Simulation summary

| Formula | Case | Method | Remark | Result |
|---|---|---|---|---|
| TaN(101̄1) surface reaction Ta(CH₃)₂(NH₂)Cl₂* → Ta(CH₃)₂(NH)Cl₂* + H* (ε phase, N-terminated slab) | - | rev-vdW-DF2 | a reactant or product has no intact minimum | breaking N-H bond distance at the TS 1.32 Å; transition-state imaginary-mode wavenumber with immobile slab atoms, sign dropped 1514 cm-1; total net Bader charge of the adsorbed species in the TS geometry -0.71 e; zero-point vibrational energy correction to the forward reaction barrier -0.22 eV |
| CH₃C adlayer on the Rh(211) surface | 1.07 nm² of surface per periodic cell | RPBE//rev-vdW-DF2 | a forced packing, past saturation | average formation energy per adsorbed species at 12.2 per square nanometre, relative to CH₄ and H₂ in the gas phase 3.12 eV |